DFT results

crystal	symmetry	case	functional	volume [Å3/atom]
In2 N5 Sc2 Y1	Imm2	-1% (001) biaxial strain	r²SCAN	12.4